Simulation summary

crystal; space group; case; theory; remark; Seebeck coefficient at 600 K and a carrier concentration of 1e+18 cm⁻³ [μV K⁻¹]; Seebeck coefficient at 600 K and a carrier concentration of 1e+19 cm⁻³ [μV K⁻¹]; Seebeck coefficient at 600 K and a carrier concentration of 1e+20 cm⁻³ [μV K⁻¹]; Seebeck coefficient at 600 K and a carrier concentration of 1e+21 cm⁻³ [μV K⁻¹]
SrTi(PO4)2; C2/c; holes; HSE06 + SOC; -; 815; 616; 418; 220
Ca3SnH2; Cmcm; hole-type charge carriers; HSE06 + SOC; -; 427; 382; 208; 111
double perovskite Sr2InTaO6; -; CB electrons; r2SCAN + SOC; -; -648; -450; -261; -106
PtGeO4; C2/m; CB electrons; HSE06 + SOC; -; -577; -380; -195; -96
NaCl-type neodymium antimonide; -; hole-type charge carriers; r2SCAN + SOC; The undoped crystal's own electrons and holes change the coefficient by 10 μV/K or more up to 10²¹ per cm³ at 300 K, up to 10²¹ at 600 K and up to 10²¹ at 900 K, and the second set's often at heavier doping and lower temperature too. Those values, of which some even have their sign reversed, hang on the overlap, and on giving electrons and holes the same relaxation time. r2SCAN can close a real gap. In the DFT code and without spin-orbit coupling, HSE06 gives these bands no gap; -15; -15; -13; 20
AgO; P21/c; holes; HSE06 + SOC; -; 722; 570; 373; 181
BaPd(IO3)4; P1; CB electrons; r2SCAN + SOC; -; -751; -553; -354; -149
Ag2GaBO4; I-4; hole-type charge carriers; r2SCAN + SOC; The undoped crystal's own electrons and holes change the coefficient by 10 μV/K or more up to 10¹⁸ per cm³ at 600 K and up to 10¹⁹ at 900 K, and the second set's often at heavier doping and lower temperature too. Those values, of which some even have their sign reversed, hang on the gap, and on giving electrons and holes the same relaxation time. r2SCAN usually makes a gap too narrow. HSE06 gives these bands a gap of 2.03 eV; 795; 650; 452; 254